1. Hg5Se2Te3 (R3m), +1.5% uniaxial strain along [1-100]: r²SCAN ⟨ε⊥⟩ -0.535 %
2. LiAuH2 (R-3m), +3% uniaxial strain along [0001]: r²SCAN ⟨ε⊥⟩ -0.630 %
3. Ta4Cr3 (P6/mmm), +1.2% uniaxial strain along [0001]: r²SCAN ⟨ε⊥⟩ -0.279 %
4. SnSSe (I41md), +1.5% uniaxial strain along [110]: r²SCAN ⟨ε⊥⟩ -0.445 %
5. ordered Mg0.5Zn0.5O (P-3m1), -0.5% uniaxial strain along [0001]: r²SCAN ⟨ε⊥⟩ 0.119 %
6. AlAs (P42/mnm), -3.6% uniaxial strain along [110]: r²SCAN ⟨ε⊥⟩ 1.048 %
7. CV2 (P-3m1), +3% uniaxial strain along [0001]: r²SCAN ⟨ε⊥⟩ -0.476 %
8. CdI2-type HfSe2, -1.6% uniaxial strain along [11-20]: r2SCAN+D3(BJ) ⟨ε⊥⟩ 0.291 %